Calculated properties

[HSE06 ΔSCF] amorphous HfO2/amorphous InGa3Zn2O8 heterostructure, O atom (bonded to 1 Ga at 1.82 Å and 2 Zn at 1.84 to 1.93 Å; 4.4 Å from the defect's centre; 1.3 Å into the amorphous InGa3Zn2O8 from the interface) at an O vacancy with added N (charge -1; 1.0 Å into the amorphous HfO2 from the interface) in a stack (remark: atoms' shifts narrowly missed their lab check; one small model of the interface): O 1s binding energy shift relative to the average inside the defect-free amorphous InGa3Zn2O8 = -1.20 eV
[PBEsol ΔSCF on r2SCAN+rVV10 geometries] hydroxylated monoclinic HfO2(-111) surface (2.3 terminal OH/nm², 2.3 bridging OH/nm²), O atom (in C4H11O3Si; bonded to H and Si) of the adsorbed product of the step O-Si(OEt)3* + H2O → O-Si(OH)(OEt)2* + EtOH (earlier: Si(OEt)4 binds at O-H and loses OEt as EtOH), at a coverage of 0.76/nm² (remark: not checked against measurements; the product may have lower forms): O 1s core-level shift with respect to O bound to 2 H atoms in gaseous H2O = -2.93 eV
[HSE06 ΔSCF on r2SCAN geometries] amorphous In-Zn oxide (In:Zn = 1:2), O atom (neighbours Zn at 1.97 Å (which has 4 O), In at 2.08 Å (4 O), In at 2.16 Å (5 O), In at 2.55 Å (6 O); 3.02 Å from the defect) at interstitial H (charge -1; as H on metal; nearest metals Zn at 1.7 Å, In at 2.0 Å, Zn at 2.7 Å, In at 2.8 Å and Zn at 2.9 Å) (remark: not checked against measurements; a learned potential made the glass; usually not the lowest form at this charge; includes a lasting rearrangement of the glass; without the cell's charged background, about 0.2 eV higher per unit of positive charge): O 1s core-level shift (CLS) from the mean O binding energy in the pristine film = 0.48 eV
[HSE06 ΔSCF] amorphous Al2O3 on amorphous InGaZn4O7, O atom (bonded to 3 Al at 1.81 to 1.87 Å; 2.6 Å from the defect's centre; 1.5 Å into the amorphous Al2O3 from the interface) at an O vacancy with added F (charge +1; 1.0 Å into the amorphous InGaZn4O7 from the interface) in a stack (remark: atoms' shifts narrowly missed their lab check; one small model of the interface; includes a wider rearrangement of the stack): EB(O 1s, with defect) − EB(O 1s, same atom without defect) = 1.19 eV
[HSE06 ΔSCF on r2SCAN geometries] hexagonal La2O3 (P-3m1, No. 164), defect pair of an oxygen interstitial and an oxygen interstitial, charge -2, on the O site with 6 La at 2.73 Å, atom: O with 6 La at 2.50 to 2.62 Å and 8 O at 2.65 to 3.10 Å, part of the defect (remark: such values missed their lab check): O 1s core-level shift with respect to the site-averaged pristine bulk value = -1.25 eV
[HSE06 ΔSCF] SiO2/Si3N4 stack, O atom (bonded to 2 Si at 1.64 to 1.65 Å with an angle of 115°; 4.7 Å from the defect's centre; 1.4 Å into the amorphous SiO2 from the interface) at an O vacancy (charge 0; 5.2 Å into the amorphous SiO2 from the interface) in a stack (remark: atoms' shifts narrowly missed their lab check; one small model of the interface): O 1s binding energy shift relative to the average inside the defect-free amorphous SiO2 = -0.26 eV
[r2SCAN ΔSCF] a-InZnO (In:Zn = 1:5), O atom (neighbours Zn at 1.93 Å (which has 4 O), Zn at 1.97 Å (4 O), Zn at 2.03 Å (4 O), In at 2.14 Å (5 O); 2.63 Å from the defect) at interstitial H (charge -1; as H on metal; nearest metals In at 1.8 Å, Zn at 1.8 Å, Zn at 2.8 Å, Zn at 2.9 Å and Zn at 3.0 Å) (remark: not checked against measurements; a learned potential made the glass; usually not the lowest form at this charge; without the cell's charged background, about 0.2 eV higher per unit of positive charge): O 1s core-level shift (CLS) from the mean O binding energy in the pristine film = -0.22 eV
[r2SCAN ΔSCF on HSE06 geometries] amorphous SiO2 on amorphous InGaZnO4, added O atom (bonded to 1 O at 1.43 Å and 1 Si at 1.65 Å with an angle of 107°; 1.6 Å into the amorphous SiO2 from the interface) at interstitial O (charge 0; 1.6 Å into the amorphous SiO2 from the interface) in a stack (remark: atoms' shifts narrowly missed their lab check; one small model of the interface; a final state kept from drawing electrons into an empty level; includes this model's interface dipole): O 1s binding energy shift relative to the average inside the defect-free amorphous InGaZnO4 = 2.78 eV